At the PBE0-D3(BJ)//ωB97X-D3(BJ) level, the gas-phase dissociative electron attachment e⁻ + AlMeBr2 → AlMeBr⁻ + Br (remark: not checked against measurements) shows a 0 K thermochemical threshold energy of 2.75 eV.
At the r²SCAN-D4//ωB97X-D3(BJ) level, the polar dissociation of an isolated CoCl(CO)₂ molecule to CoCl(CO)⁻ and CO⁺ by electron impact (remark: not checked against measurements) shows a 0 K thermochemical threshold energy of 13.10 eV.
At the ωB97M-V//ωB97X-D3(BJ) level, electron-impact ion-pair formation from gas-phase CoH(CO)₄ giving Co(CO)₄⁺ and H⁻ (remark: not checked against measurements; far from the other functionals; the double hybrid and the other functionals disagree; a ground state's spin is unsure) shows a 0 K thermochemical threshold energy of 8.75 eV.
According to r²SCAN-D4//ωB97X-D3(BJ), the gas-phase dissociative ionization e⁻ + CuH2 → CuH⁺ + H + 2 e⁻ (remark: not checked against measurements) has a 0 K thermochemical threshold energy of 11.06 eV.
According to r²SCAN-D4//ωB97X-D3(BJ), the gas-phase dissociative electron attachment e⁻ + OsMe4 → OsMe3⁻ + CH3 (remark: not checked against measurements) has a 0 K thermochemical threshold energy of 2.16 eV.
At the ωB97M-V//ωB97X-D3(BJ) level, the gas-phase dissociative ionization e⁻ + GeCl3(Me-amd) → GeCl3 + Me-amd⁺ (rearranged) + 2 e⁻ (Me-amd: N,N'-dimethylacetamidinato) (remark: not checked against measurements) shows a 0 K thermochemical threshold energy of 11.48 eV.
At the B2GP-PLYP-D3(BJ)//ωB97X-D3(BJ) level, the gas-phase dissociative ionization e⁻ + Et2S → CH3CH2SCH2CH2⁺ (rearranged) + H + 2 e⁻ (parent molecule: diethyl sulfide) (remark: not checked against measurements) shows a 0 K thermochemical threshold energy of 10.28 eV.
At the CCSD(T)//ωB97X-D3(BJ) level, the gas-phase dissociative ionization e⁻ + TeO(OH)2 → TeO(OH)⁺ + OH + 2 e⁻ (remark: not checked against measurements) shows a 0 K thermochemical threshold energy of 11.87 eV.
At the B2GP-PLYP-D3(BJ)//ωB97X-D3(BJ) level, the gas-phase dissociative ionization e⁻ + Si(OtBu)3 → Si(OtBu)2 + OtBu⁺ (rearranged) + 2 e⁻ (remark: not checked against measurements) shows a 0 K thermochemical threshold energy of 8.87 eV.
According to B2GP-PLYP-D3(BJ)//ωB97X-D3(BJ), the gas-phase dissociative ionization e⁻ + GaH2(OSiMe3) → GaH(OSiMe3)⁺ (rearranged) + H + 2 e⁻ (remark: not checked against measurements) has a 0 K thermochemical threshold energy of 10.07 eV.
At the CCSD(T)//ωB97X-D3(BJ) level, the gas-phase dissociative ionization e⁻ + GaOCl → GaCl + O⁺ + 2 e⁻ (remark: not checked against measurements) shows a 0 K thermochemical threshold energy of 16.66 eV.
According to r²SCAN-D4//ωB97X-D3(BJ), the electron-attachment-induced cleavage of vapor-phase AsO₂Cl into neutral AsOCl and the atomic oxygen anion (remark: not checked against measurements) has a 0 K thermochemical threshold energy of 1.46 eV.
According to CCSD(T)//ωB97X-D3(BJ), dissociative electron attachment to gas-phase InH(NH₂) forming NH₂⁻ and InH (remark: not checked against measurements) has a 0 K thermochemical threshold energy of 0.89 eV.
According to r²SCAN-D4//ωB97X-D3(BJ), the gas-phase ion-pair formation e⁻ + ZrCl4(OMe2) → ZrCl3(OMe2)⁺ + Cl⁻ + e⁻ (remark: not checked against measurements) has a 0 K thermochemical threshold energy of 7.10 eV.
At the ωB97M-V//ωB97X-D3(BJ) level, gas-phase negative ion formation via e⁻ + SiH₂F₂ → SiH₂F⁻ + F (remark: not checked against measurements) shows a 0 K thermochemical threshold energy of 5.27 eV.
According to PBE0-D3(BJ)//ωB97X-D3(BJ), the gas-phase dissociative ionization e⁻ + GeCl3(OtBu) → GeCl3 + OtBu⁺ (rearranged) + 2 e⁻ (remark: not checked against measurements) has a 0 K thermochemical threshold energy of 9.40 eV.